First-principles data

## clean GaAs(111)B-(2×2) surface, neutral O atom on As's site, 1.66 nm² surface cell
r²SCAN+rVV10 results
mean length of the O atom's bonds to the host (in the fifth atomic layer): 2.00 Å